Calculated properties

ZnSbF6 (P-1, No. 2) (treated as non-magnetic) was studied in r2SCAN+U+rVV10, where its volume equals 13 Å³/atom.
Within r2SCAN, InTi3N3 (P4/mmm, No. 123) (treated as non-magnetic) is found to have a volume of 13 Å³/atom.
SrMn3O4 (P-43m, No. 215) was studied in HSE06, where its volume equals 15 Å³/atom.
Within r2SCAN, GeSeS2 (P2_12_12_1, No. 19) is found to have a volume of 26 Å³/atom.
Within r2SCAN+U, Cs4Cu4MgCoAlF24 (P2/m, No. 10) is found to have a volume of 15 Å³/atom.
Within r2SCAN+rVV10, Y2TaS5 (P-1) is found to have a volume of 22 Å³/atom.
HfZr2C (R-3m, No. 166) was studied in r2SCAN, where its volume equals 18 Å³/atom.
Within r2SCAN, CsMg(BF4)3 (R-3, No. 148) is found to have a volume of 16 Å³/atom.